DFT results

- TiO2, sheet: SevenNet-0 (machine-learned potential) E_form -2.95 eV atom⁻¹
- Cu3Se2 (space group P4mm, tetragonal): PET-OMAD-S (machine-learned potential) E_form -0.10 eV atom⁻¹; vs measured: Cu3Se2 (P-421m): formation enthalpy = -96.8 kJ/mol (298.15 K, mean of direct synthesis calorimetry and electrochemical cell results)